Fe₃Co₁₀Ni (#156) by DFT-PBEsol => cell volume per atom 11 Å^3/atom
RbMgNdHg (F-43m) by DFT-PBE (remark: not the ground state) => calculated band gap 0.0 eV
RbCuTe (#129), +1% biaxial strain parallel to (001) by DFT-PBEsol => cell volume per atom 28 Å^3/atom
PbSnSSe (#38), under 6 GPa pressure by DFT-PBEsol => cell volume per atom 23 Å^3/atom
GeTi₂O₆ (#21) by DFT-PBE => mass per unit volume 2.519 g/cm^3, average nearest-neighbor distance ⟨d_NN⟩ 1.791 angstrom, cell length a 5.708 angstrom, b-axis length 9.793 angstrom, unit cell dimension c 6.235 angstrom, mean bond length between the Ti site and its 4 nearest neighbours 1.818 angstrom
WGe₂ (tungsten digermanide) (#139), +1% biaxial strain parallel to (100) by DFT-PBE => density of states within about 0.2 eV of the Fermi energy 0.315 states/eV per atom, mean Fermi velocity ⟨v_F⟩ 4.680 10⁵ m/s, E_strain 3.259 meV per atom, avg. in-plane stress (+ = tension) 3.333 GPa
ordered GaTe₀.₅Se₀.₅ (#160) by PBE+D3(BJ) => softest optical mode frequency at q = 0 (negative if unstable) 23.02 1/cm
LiCa₂Co₃O₆ (#69) by DFT (r2SCAN) => maximum local spin moment 1.280 μB
ZrSi₃O₈ (#160) by hybrid DFT (HSE06) => calculated smallest direct gap 6.057 eV
PdAgCu₂ (#123), in the AuAgCu₂ lattice by revPBE (remark: doubtful) => mean Fermi velocity ⟨v_F⟩ 7.968 10⁵ m/s
Ta₂Nb₂VMoN₆ (#174), [0001] axis strained uniaxially by +1% by DFT (r2SCAN) => cell volume per atom 11 Å^3/atom
MoSiAs (P4/nmm) by DFT (r2SCAN) => cell volume per atom 15 Å^3/atom
Cd2STe (P-4m2) by DFT-PBEsol => G_Hill 15.34 GPa, polycrystalline Young's modulus (Hill) 41.80 GPa, elastic modulus C11 78.37 GPa, elastic modulus C12 30.75 GPa, elastic modulus C13 44.15 GPa
γ-gallium(II) selenide, +2% biaxial strain parallel to (0001) by PBE+D3(BJ) => E_strain 6.021 meV per atom, avg. in-plane stress (+ = tension) 2.028 GPa
Ge3Si11 (Imm2), +1.5% uniaxial strain along [100] by DFT-PBEsol (remark: doubtful: the gap is so narrow that the bands may be inverted) => directionally averaged hole effective mass (harmonic mean) 0.200 m_e
CsCl-type IrAl, under 6 GPa pressure by DFT-PBE => cell volume per atom 13 Å^3/atom